Computed values

rupture of the Si–Si bond in SiH(SiH3)2-SiH3 (a cluster representing silicon) by hydrolysis in aqueous medium with H3PO4 as promoter, explicit solvation by 3 further H2O, 1 mol dm⁻³ etchant, by an associative mechanism by ωB97M-V/SMD//B3LYP-D4 (remark: this method missed its lab check) -> Gibbs free energy of association of the separated reactants into the reactant complex at 25 °C 26.3 kJ mol⁻¹, ΔG_IM relative to the sum of the isolated reactants (adduct intermediate, T = 25 °C) 147.1 kJ mol⁻¹, free-energy change at 25 °C on going from the separated reactants to the second transition state (in which Si–Si breaks and H is transferred) 161.7 kJ mol⁻¹, G_rel of the product complex (25 °C, reference: infinitely separated reactants) -25.6 kJ mol⁻¹
InGaZnO4 in the amorphous phase, O atom (of a hydroxyl; neighbours Ga at 1.84 Å (which has 4 O), In at 2.12 Å (5 O); H at 1.042 Å; 1.04 Å from the defect) at interstitial H (charge +1; as a hydroxyl; nearest metals Ga at 2.3 Å, In at 2.7 Å, In at 2.8 Å, Ga at 2.8 Å and In at 3.0 Å) by LAK with a full core hole on r2SCAN geometries (remark: such values missed their lab check; a learned potential made the glass) -> O K-edge absorption onset shift relative to the same atom without the defect 1.75 eV, defect-induced shift of the same atom's O K-edge absorption centroid 1.05 eV
amorphous In-Ga-Zn oxide (In:Ga:Zn = 1:2:1), O atom (bonded to 3 In and 1 Zn at 1.92 to 2.39 Å), defect-free, quenched sample 3 by r2SCAN (remark: such values missed their lab check; a learned potential made the glass; the sign means little, as η is near 1) -> NQCC C_Q for ¹⁷O 1.91 MHz, electric field gradient asymmetry parameter 0.96
zinc-blende GaP, gallium interstitial, charge 0, spin 1/2, about Cs symmetry, nucleus: Ga with 3 P at 2.38 to 2.62 Å and 4 Ga at 2.67 to 2.76 Å, part of the defect, 2.67 Å from the atom with the most spin by HSE06 (remark: this charge is never the stable one; the state is in doubt; the isotropic part lacks core polarization) -> smallest-magnitude principal value of the ⁶⁹Ga hyperfine tensor -5.90 MHz, ⁶⁹Ga A-tensor eigenvalue of intermediate magnitude -7.29 MHz, largest-magnitude principal value of the ⁶⁹Ga hyperfine tensor 43.4 MHz